Computed values

| Formula | Symmetry | System | Functional | Root-mean-square displacement of La along one axis at 298 K by r2SCAN [Å] |
|---|---|---|---|---|
| MgLa2GeO6 | R-3, #148 | element: La | r2SCAN, harmonic | 0.07 |